Calculations on FrRbSnO3 (C2/c) with r²SCAN yield a volume per atom of 21.3 Å³ per atom.
With r²SCAN, we obtain for Ag3CdCl6 (P21/c, no. 14) a volume per atom of 23.1 Å³ per atom.
With r²SCAN, we obtain for Sc5Pd4Sn (P4/mmm, no. 123) a volume per atom of 18.8 Å³ per atom.
Calculations on Li2RuH6 (Immm, no. 71) with r²SCAN yield a volume per atom of 7.0 Å³ per atom.